Calculations on orthorhombic Y2Ni3B6 (space group Cmmm, #65) with r2SCAN yield an a-axis lattice constant of 7.703 Å, a lattice parameter b of 8.643 Å, a cell parameter along the c axis of 3.462 Å, a D_calc of 6.034 g/cc, a mean NN distance of 2.035 Å and a minimum distance between any two atoms of 1.742 Å.
Calculations on manganese incorporated on the nickel sublattice (Mn_Ni) in hexagonal nickel nitride (1 in 18) with r2SCAN yield a ΔE_sub of -0.6 eV.
Calculations on a sheet of HfSTe (space group P2/m) (4 layers) with PET-MAD-S 1.6+D3(BJ) (machine-learned potential) yield a cleavage energy of 0.4 J m-2.
Calculations on monoclinic Au2Pd3Sn2 (001) (space group C2/m, #12) (13.1 Å film) with OFR2 yield a density of states N(E) averaged over approximately E_F ± 0.2 eV of 0.393 states/eV per atom.
Calculations on cubic WMnFe4 (space group F-43m, #216) with r2SCAN yield a density of states N(E) averaged over approximately E_F ± 0.4 eV of 0.579 states/eV per atom, a spin polarization P close to the Fermi level of -1.09 % and a highest spin moment of any atom of 3.572 μB.
Calculations on orthorhombic Co4Ni (001) (space group Immm, #71) (18.3 Å film) with MEAM (force field) yield a surface energy of 1.9 J m-2.
Calculations on triclinic AgCuGa2Te3Se (space group P1, #1) with HSE06 yield a Debye temperature from elastic constants of 217.9 K.
With r2SCAN, we obtain for tetragonal Ti4VGe3 (space group I4/mcm, #140) an atomic volume of 15 Å³ per atom.
With TM, we obtain for a (10-10) film of Mg5Cu (about 9 Å thick ({11-20} on the underlying hexagonal axes)) a density of states N(E) averaged over approximately E_F ± 0.2 eV of 0.442 states/eV per atom.
Calculations on tetragonal ordered Ba0.25Ca0.75Se (110) (space group P4/mmm, #123) (6.1 Å film) with EV93 yield a calculated energy band gap of 2.4 eV.
With PBEsol, we obtain for a neutral V-on-Ge antisite in Ti2VSi2Ge (space group Cmmm) (36-atom cell, from the pure elements) a ΔE_f of 0.7 eV.
Calculations on cadmium incorporated on the gallium sublattice (Cd_Ga) in tetragonal VRh3Ga2 (space group P4/mmm, #123) (1 in 8) with MACE-MPA-0 (machine-learned potential) yield a ΔE_sub of 1.3 eV.